First-principles data

crystal, symmetry, functional, result, experiment
Co3B7O13Cl, R3c, r2SCAN+U shifted to the HSE06 gap, refractive index at long wavelengths 1.74; electronic permittivity 3.03; refractive index at 589 nm 1.76; birefringence at long wavelengths 0.020; birefringence at 589 nm 0.021; Abbe number 60, -
Rb2 Se3 Si1, C2/m, r2SCAN+rVV10 shifted to the HSE06 gap, refractive index at long wavelengths 2.02; electronic permittivity 4.07; refractive index at 589 nm 2.10; birefringence at long wavelengths 0.113; birefringence at 589 nm 0.136; Abbe number 17, -
Ag3 Br2 Cl1, P3m1, r2SCAN+rVV10 shifted to the HSE06 gap, refractive index at long wavelengths 1.95; electronic permittivity 3.79; refractive index at 589 nm 2.05; birefringence at long wavelengths 0.003; birefringence at 589 nm 0.001; onset of direct absorption at 1 per μm 2.44 eV, -
FeSeO₄·H₂O, C2/c, r2SCAN+U shifted to the HSE06 gap, refractive index at long wavelengths 1.76; electronic permittivity 3.09; refractive index at 589 nm 1.79; birefringence at long wavelengths 0.101; birefringence at 589 nm 0.113; Abbe number 33, -
LBO (LBO), Pna2₁, r2SCAN shifted to the HSE06 gap, refractive index at long wavelengths 1.59; electronic permittivity 2.53; refractive index at 589 nm 1.60; birefringence at long wavelengths 0.041; birefringence at 589 nm 0.043; Abbe number 88, "refractive index 1.6053 (single crystal, at 1079 nm, biaxial crystal), size of the birefringence 0.045 (single crystal, approximate)"
lead tin telluride (PbSnTe₂), R3m, r2SCAN shifted to the HSE06 gap + spin-orbit coupling, refractive index at long wavelengths 4.86; electronic permittivity 23.7; refractive index at 589 nm 4.78; birefringence at long wavelengths 0.338; birefringence at 589 nm 0.306; onset of direct absorption at 1 per μm 0.60 eV, "Pb0.50Sn0.50Te (alloy, NaCl type, Fm-3m): electronic permittivity 35.3 (4.5e+20 carriers per cm³, 77 K, p-type, Drude fit, infrared reflectivity)"
C₄H₁₂N₂O₁₃Sr₂, P1̄, r2SCAN+rVV10 shifted to the HSE06 gap, refractive index at long wavelengths 1.55; electronic permittivity 2.41; refractive index at 589 nm 1.57; birefringence at long wavelengths 0.053; birefringence at 589 nm 0.055; Abbe number 52, -
Cu2CoSeO6, P-1, r2SCAN+U shifted to the HSE06 gap, refractive index at long wavelengths 2.45; electronic permittivity 6.02; refractive index at 589 nm 3.21; birefringence at long wavelengths 0.261; birefringence at 589 nm 0.517; onset of direct absorption at 1 per μm 2.06 eV, -
Li2LaIO6, R-3, r2SCAN shifted to the HSE06 gap, refractive index at long wavelengths 1.82; electronic permittivity 3.33; refractive index at 589 nm 1.85; birefringence at long wavelengths 0.052; birefringence at 589 nm 0.056; Abbe number 45, -
calcium lead uranium oxide (CaPb₂UO₆), P2₁/c, r2SCAN shifted to the HSE06 gap, refractive index at long wavelengths 2.20; electronic permittivity 4.84; refractive index at 589 nm 2.27; birefringence at long wavelengths 0.080; birefringence at 589 nm 0.087; Abbe number 22, -
Cs3Cu2O4, Cmcm, r2SCAN shifted to the HSE06 gap, refractive index at long wavelengths 1.99; electronic permittivity 3.96; refractive index at 589 nm 2.19; birefringence at long wavelengths 0.367; birefringence at 589 nm 0.753; onset of direct absorption at 1 per μm 2.23 eV, -
mercury neptunium chloride (HgNpCl₃), P1̄, r2SCAN+rVV10 shifted to the HSE06 gap, refractive index at long wavelengths 2.04; electronic permittivity 4.14; refractive index at 589 nm 2.12; birefringence at long wavelengths 0.118; birefringence at 589 nm 0.159; Abbe number 13, -
ordered Hg₀.₅Cd₀.₅S₂C₂N₂, I4̄, r2SCAN shifted to the HSE06 gap, refractive index at long wavelengths 1.96; electronic permittivity 3.85; refractive index at 589 nm 2.04; birefringence at long wavelengths 0.247; birefringence at 589 nm 0.290; Abbe number 16, "refractive index 1.9814 (single crystal, at 589.3 nm, in the basal plane, 293 K)"
potassium indium chloride (KInCl₂), P4/mmm, r2SCAN+rVV10 shifted to the HSE06 gap, refractive index at long wavelengths 2.00; electronic permittivity 4.01; refractive index at 589 nm 2.20; birefringence at long wavelengths 0.002; birefringence at 589 nm 0.065; onset of direct absorption at 1 per μm 2.24 eV, -
sodium neptunium tin selenide (Na₂NpSnSe₄), P2/m, r2SCAN+rVV10 shifted to the HSE06 gap, refractive index at long wavelengths 2.95; electronic permittivity 8.70; refractive index at 589 nm 2.78; birefringence at long wavelengths 0.708; birefringence at 589 nm 0.072; onset of direct absorption at 1 per μm 0.94 eV, -
C12H12Cl4N2O2U, P-1, r2SCAN+rVV10 shifted to the HSE06 gap, refractive index at long wavelengths 1.89; electronic permittivity 3.57; refractive index at 589 nm 2.01; birefringence at long wavelengths 0.470; birefringence at 589 nm 0.655; Abbe number 7.7, -
VBr₃ (vanadium tribromide), C2/c, r2SCAN+U+rVV10 shifted to the HSE06 gap, refractive index at long wavelengths 2.09; electronic permittivity 4.38; refractive index at 589 nm 2.22; birefringence at long wavelengths 0.181; birefringence at 589 nm 0.244; onset of direct absorption at 1 per μm 2.64 eV, -
Ba1 Nb1 O6 Sr1 Y1, P1̄, r2SCAN shifted to the HSE06 gap, refractive index at long wavelengths 2.03; electronic permittivity 4.13; refractive index at 589 nm 2.08; birefringence at long wavelengths 0.016; birefringence at 589 nm 0.017; Abbe number 31, -
rubidium barium protactinium oxide (RbBaPaO₄), I4mm, r2SCAN shifted to the HSE06 gap, refractive index at long wavelengths 1.85; electronic permittivity 3.43; refractive index at 589 nm 1.88; birefringence at long wavelengths 0.072; birefringence at 589 nm 0.075; Abbe number 43, -
Na2Sc2RuO6, C2/m, r2SCAN shifted to the HSE06 gap, refractive index at long wavelengths 2.00; electronic permittivity 3.98; refractive index at 589 nm 2.09; birefringence at long wavelengths 0.259; birefringence at 589 nm 0.334; onset of direct absorption at 1 per μm 2.34 eV, -
EuH₂ (europium dihydride), Pnma, r2SCAN shifted to the HSE06 gap, refractive index at long wavelengths 2.54; electronic permittivity 6.44; refractive index at 589 nm 3.55; birefringence at long wavelengths 0.109; birefringence at 589 nm 0.685; onset of direct absorption at 1 per μm 1.84 eV, -
lithium strontium gold sulfide (LiSrAuS₂), P2/c, r2SCAN shifted to the HSE06 gap, refractive index at long wavelengths 2.30; electronic permittivity 5.30; refractive index at 589 nm 2.43; birefringence at long wavelengths 0.202; birefringence at 589 nm 0.230; Abbe number 13, -
sodium magnesium silicide (Na₂MgSi), P6₃/mmc, r2SCAN shifted to the HSE06 gap, refractive index at long wavelengths 3.75; electronic permittivity 14.0; refractive index at 589 nm 3.92; birefringence at long wavelengths 0.518; birefringence at 589 nm 0.291; onset of direct absorption at 1 per μm 0.74 eV, -
barium yttrium manganese oxide (Ba₂Y₂Mn₄O₁₁), Cmmm, r2SCAN+U shifted to the HSE06 gap, refractive index at long wavelengths 2.23; electronic permittivity 4.97; refractive index at 589 nm 2.35; birefringence at long wavelengths 0.102; birefringence at 589 nm 0.213; Abbe number 10, -